First-principles data

Calculations on V substituting for Ru in RuN2 (space group Pnnm) (1 in 8) with HISS yield a net spin magnetization integrated over the cell of 1.145 Bohr magnetons and a maximum local spin moment of 1.162 Bohr magnetons.
Calculations on a neutral Sc-site vacancy in rhombohedral Mg2ScSbO6 (space group R3) (40-atom cell) with PBEsol yield a net spin magnetization integrated over the cell of 3 Bohr magnetons and a maximum local spin moment of 0.522 Bohr magnetons.
With LDA, we obtain for a (11-20)-oriented rhombohedral Li4SrAs2 surface (space group R-3m) (10.9 Å film) a surface energy per unit area of 0.92 J/m².
Calculations on an Al dopant on a Ge site (4-fold site) in orthorhombic La2Zn4SnGe3 (space group C222) (1 in 9) with optPBE-vdW (remark: doubtful: it includes the strain energy of another functional's geometry) yield a substitutional energy of -0.20 eV.
Calculations on monoclinic SrZn4O5 (space group C2/m) with MACE-MPA-0 (machine-learned potential) yield a V/N of 11.9 Å³/atom.
With r2SCAN, we obtain for monoclinic CaAgAuGeS4 (space group C2) an effective mass of electrons of 0.32 m_e.
Calculations on a (001)-oriented tetragonal La2IrRhB2N2 surface (space group P-4m2) (7.5 Å film) with rev-vdW-DF2 yield an electron work function of 2.43 eV.
With r2SCAN, we obtain for tetragonal CaPd2SiP (space group I4mm) an a of 4.136 angstrom and a length of lattice vector c of 9.893 angstrom.
With DD-r2SCANH, we obtain for a Ge dopant on a Mo site in layered hexagonal MgMoN2 (25% Ge) a theoretical largest energy gap near the Fermi level of 1.274 eV and a theoretical energy separation between the highest filled and lowest empty states of 1.274 eV.
Calculations on Re substituting for Al in CuAlTe2 (space group I-42d) (1 in 8) with r2SCAN yield a substitutional energy of 3.87 eV.
Calculations on a (010)-oriented monoclinic CoPdNi3 surface (space group Cm) (5.1 Å film) with PBEsol yield a density of electronic states g(E) within roughly 0.2 eV on either side of the Fermi level of 1.580 states/eV per atom, a spin polarisation of the electronic states near the Fermi level of -81.28 % and a maximum local spin moment of 2.042 Bohr magnetons.
Calculations on triclinic Na3Sr3La3OF17 (space group P1) with HSE06 yield an a of 7.290 angstrom, a unit cell dimension b of 7.347 angstrom and a length of lattice vector c of 7.359 angstrom.
With PBEsol, we obtain for Pb substituting for In in Hf2Au2In (space group P42/mnm) (1 in 8) a substitutional energy of 0.79 eV.
With HSE06, we obtain for Ti substituting for Zr in ZrAu2Al (space group Fm-3m) (1 in 8) a density of electronic states g(E) within roughly 0.4 eV on either side of the Fermi level of 0.277 states/eV per atom.
Calculations on a (110)-oriented orthorhombic CaCuO2 surface (space group Cmmm) (8.1 Å film) with r2SCAN+D3(BJ)-ATM yield a density of electronic states g(E) within roughly 0.2 eV on either side of the Fermi level of 0.879 states/eV per atom.
With r2SCAN+SOC, we obtain for a Sc dopant on a Zr site in hexagonal Zr3Au3Cu2 (space group P-62m) (1 in 9) a density of electronic states g(E) within roughly 0.4 eV on either side of the Fermi level of 0.787 states/eV per atom.
Calculations on a (110)-oriented tetragonal Fe5Co4 surface (space group I4/mmm) (5.9 Å film) with EAM (force field) yield a surface energy per unit area of 1.69 J/m².
Calculations on tetragonal Cs2AgAuF6 (space group I4/mmm) with PBEsol yield a V/N of 18.7 Å³/atom.
Calculations on the (100) surface of WTiO4 (space group P21212) (9.3 Å film) with HSE06 yield an ionization potential (IP) of 6.05 eV.
With r2SCAN, we obtain for a (11-20)-oriented hexagonal Ta4AuSiC2 surface (space group P-6m2) (4.8 Å film) a surface energy per unit area of 2.50 J/m².
With MACE-MPA-0 (machine-learned potential), we obtain for a neutral Tl-site vacancy in orthorhombic TlCuHfSe3 (space group Cmcm) (36-atom cell, from the pure elements) a formation enthalpy of 0.75 eV.
Calculations on MgScGaSe4 (space group P222) with SevenNet-0 (machine-learned potential) yield a Hill shear modulus of 11.71 GPa, a Young's modulus E in the Hill approximation of 31.29 GPa, a highest Γ-point phonon frequency of the simulation cell of 254.2 cm^-1, an excess enthalpy over a mechanical mixture of P-42m MgSc2Se4 and P-42m MgGa2Se4 of 23.87 meV/atom, a polycrystalline Poisson's ratio ν (Hill average) of 0.336 and a longitudinal wave speed cL in a polycrystal of 3.513 km s⁻¹.
Calculations on a (11-20)-oriented rhombohedral TiMoC surface (space group R3m) (7.5 Å film) with MS-PBEl (remark: doubtful: it includes the strain energy of another functional's geometry) yield a surface energy per unit area of 3.11 J/m².
Calculations on a (100)-oriented monoclinic Ti6Ni2N surface (space group C2/m) (15.1 Å film) with HSE06 yield a theoretical electronic band gap of 0.00 eV.